At the r²SCAN+U level, FeCr(PO4)2 (R3) shows an opposite-spin valence band edge below the VBM of 0.61 eV and an energy of the other spin channel's band edge above the conduction band minimum of 0.07 eV.
At the r2SCAN level, LaYAu (Amm2) shows a Bader partial charge averaged over La sites of 1.16 e, a Bader partial charge averaged over Y sites of 1.31 e and a Bader partial charge averaged over Au sites of -2.47 e.
At the r²SCAN+rVV10 level, Rb2UNpSe6 (Fm-3m) shows an opposite-spin valence band edge below the VBM of 0.15 eV and an energy of the other spin channel's band edge above the conduction band minimum of 0.20 eV.
At the r2SCAN level, EuAuSn (Imm2) shows a NN Au–Sn separation of 2.76 Å, a NN Eu–Au separation of 3.22 Å and a NN Eu–Sn separation of 3.30 Å.
According to r2SCAN, Sr3Ca2Pd2 (C2/m) has a reflectance (λ = 450 nm) of 40 %, a reflectance (λ = 550 nm) of 59 %, a reflectance (λ = 633 nm) of 66 % and a reflectance (λ = 650 nm) of 67 %.
According to r²SCAN+rVV10, Pt2Te3 (R-3m) has an ε_2 at 0.5 eV excluding the intraband (Drude) term of 67, an ε_2 at 0.75 eV excluding the intraband (Drude) term of 59, an ε_2 at 1 eV excluding the intraband (Drude) term of 58, an ε_2 at 1.25 eV excluding the intraband (Drude) term of 44, an ε_2 at 1.5 eV excluding the intraband (Drude) term of 33 and an ε_2 at 2 eV excluding the intraband (Drude) term of 29.
At the r2SCAN level, RbKPbO3 (C2/c) shows an elastic stiffness constant C44 of 11.3 GPa, an elastic stiffness constant C55 of 20.7 GPa, an elastic stiffness constant C66 of 7.9 GPa, an elastic stiffness constant C15 of -13.0 GPa, an elastic stiffness constant C25 of -7.2 GPa and an elastic stiffness constant C35 of -15.6 GPa.
At the r²SCAN+rVV10 level, Li2In2Te3Se (C2) shows a CBM effective mass of 0.26 m_0.